Simulation summary

crystal  space group  functional  remark  result
PdPt$_5$Sn$_2$  Pbam, #55  r²SCAN  -  product of resistivity and electron mean free path along the least favourable axis 48.0 ×10⁻¹⁶ Ω m²
SrCu5As2  Immm  r²SCAN  -  product of resistivity and electron mean free path along the least favourable axis 20.7 ×10⁻¹⁶ Ω m²
Mg3In  I4/mmm  r²SCAN  metallic, and in good metals electrons carry most of the heat  Pugh ratio (K/G) 2.11; longitudinal elastic wave velocity (v$_l$) 4.55 km s⁻¹; transverse speed of sound 2.45 km s⁻¹; average speed of sound 2.74 km s⁻¹; θ$_D$ 289 K; κ$_{min}$ 0.66 W/m·K
Ba$_2$Ag$_2$ZnO$_2$Se$_2$  Cmce, #64  r²SCAN  -  2p-projected electron count per O site in the occupied bands 5.3; centre of gravity of the occupied O 2p states with respect to the top of the valence band -2.37 eV; 4p-projected electron count per Se site in the occupied bands 5.1; centre of gravity of the occupied Se 4p states with respect to the top of the valence band -2.28 eV
LiNpSn$_2$Cl$_8$  P$\bar{1}$, #2  r²SCAN+U  -  m(Np) 3.70 Bohr magnetons
Sc4Zr9Zn11  Cmmm  r²SCAN  -  mean Bader charge on scandium atoms 1.27 e; mean Bader charge on zirconium atoms 0.93 e; mean Bader charge on zinc atoms -1.22 e
GaTiTaO$_6$  P4$_2$nm, #102  r²SCAN  -  modulus of the titanium nuclear quadrupole coupling e²Qq/h 10.7 MHz; max. NQR freq. (Ti) 2.20 MHz; zz component of the Ta electric-field-gradient tensor in its principal axis system -13.7 ×10²¹ V/m²; η of the EFG at Ta 0.94; modulus of the tantalum nuclear quadrupole coupling e²Qq/h 1048 MHz; max. NQR freq. (Ta) 203 MHz
SrZrSb2  R3m  r²SCAN+rVV10  -  real part of the relative permittivity at 633 nm 5.2; absorptive part ε$_2$ of the complex permittivity for 633 nm light 7.2